## AlB3As4 (space group #160), 8 GPa
GGA-PBEsol results
remark: without LO-TO splitting
highest optical phonon frequency at Γ: 714 cm-1

## Cd3ZnSe3Te (space group #156)
r²SCAN results
remark: without LO-TO splitting
highest optical phonon frequency at Γ: 217 cm-1

## Sr2Cu3Ge (space group #166), constrained to the Sr2Pd3Ge lattice
HSE results
remark: without LO-TO splitting
highest optical phonon frequency at Γ: 155 cm-1

## Mg2Ir3Sb (space group #164)
HSE results
remark: without LO-TO splitting
highest optical phonon frequency at Γ: 333 cm-1

## LiAgSe (space group #194)
LDA results
remark: doubtful: it relaxed to a cell whose proportions differ from the given one's by over 8%; without LO-TO splitting
highest optical phonon frequency at Γ: 370 cm-1

## PdPtAuCu2 (space group #8), 2.5 GPa
PET-OMat-S (machine-learned potential) results
remark: without LO-TO splitting
highest optical phonon frequency at Γ: 203 cm-1

## SrBeSbH (space group #156)
r²SCAN results
remark: without LO-TO splitting
highest optical phonon frequency at Γ: 1512 cm-1

## CdZn4Se2Te3 (space group R3m)
Stillinger-Weber (force field) results
remark: without LO-TO splitting
highest optical phonon frequency at Γ: 312 cm-1